DFT results

When AgGa5Mg6 (space group Cmmm, no. 65) is calculated with r2SCAN meta-GGA, the net magnetic moment μ is 0.00 Bohr magnetons per atom. We ran r2SCAN meta-GGA on Sr2BiV3O11 (space group P-1) and found that its mass density is 4.82 g/cc, its energy above the lowest-energy combination of other phases is -1 meV/atom and its cohesive energy Ec is 5.72 eV atom⁻¹.